Computed values

Mo-substituted orthorhombic Pca2_1 Hf$_{0.5}$Zr$_{0.5}$O$_{2}$ (Mo on 12.5% of cation sites) compensated by vacancies on 6.25% of cation sites (mechanically free, single Zr$_{14}$Hf$_{12}$Mo$_{4}$O$_{64}$ SQS, monodomain, long axis as 1, polarization as 3, sign of P taken from the fluorite reference) was studied in PBEsol (remark: not checked against measurements; uncertain, as one strain is very soft; functionals disagree widely), where its piezo coefficient d33 equals -0.8 pm/V. HfO$_{2}$ (polar orthorhombic Pca2₁) doped with Tm on 12.5% of the cation sublattice and charge-balanced by vacancies on 3.12% of O sites (mechanically free, single Hf$_{28}$Tm$_{4}$O$_{62}$ SQS, monodomain, long axis as 1, polarization as 3, sign of P taken from the fluorite reference) was studied in LDA (remark: not checked against measurements), where its piezo coefficient d33 equals -1.7 pm/V, its piezo coefficient d31 equals 3.5 pm/V, its piezo coefficient d32 equals -3.2 pm/V, its piezo coefficient d15 equals 5.4 pm/V, its piezo coefficient d24 equals 10.8 pm/V and its piezoelectric strain coefficient d33,f of a laterally clamped film, along c equals -1.73 pm/V. Within r2SCAN, wurtzite GaN with 12.5% Mg and 12.5% Zr on the cation sublattice (cell and ions relaxed to zero stress, one Ga$_{36}$Mg$_{6}$Zr$_{6}$N$_{48}$ SQS cell, single ferroelectric domain) (remark: the same calculation in r2SCAN+rVV10 missed its lab check) is found to have a piezo coefficient d33 of 8.7 pm/V, a piezo coefficient d31 of -3.4 pm/V, a piezo coefficient d15 of -3.1 pm/V and a piezoelectric strain coefficient d33,f of a laterally clamped film, along c of 5.97 pm/V. wurtzite Zn0.67Mg0.33O with S on 4.17% of the anion sites (stress-free, one quasi-random Zn32Mg16O46S2 cell, single domain) was studied in LDA (remark: the same calculation in r2SCAN+rVV10 missed its lab check), where its piezo coefficient d33 equals 15.0 pm/V, its piezo coefficient d31 equals -7.0 pm/V, its piezo coefficient d15 equals -11.6 pm/V and its piezoelectric strain coefficient d33,f of a laterally clamped film, along c equals 7.33 pm/V.